wurtzite MgSe in P63mc, -0.75% uniaxial strain along [11-20]
functional: MN15
computed bandgap energy: 4.74 eV
lab value: unstrained MgSe (zinc blende, F-43m): band gap = 4.05 eV (300 K)